Calculated properties

r2SCAN predicts that Ag3Mg4Mo6O24 (P-1) has a mean net atomic charge of Ag from Bader analysis of 0.88 e, a mean net atomic charge of Mg from Bader analysis of 1.78 e, a mean net atomic charge of Mo from Bader analysis of 2.74 e and a mean net atomic charge of O from Bader analysis of -1.09 e.